## tetragonal ZrCo4Ge6 (#121)
hybrid DFT (HSE06) results
N(E) within ~0.4 eV of E_F: 0.402 states/eV per atom